DFT results

According to r2SCAN+rVV10, tetragonal KLiBe2F6 in P42/n has a mean atomic volume of 14.0 Å³/atom. At the r²SCAN level, monoclinic CsAcGeTe4 in P21 shows a mean atomic volume of 42.1 Å³/atom.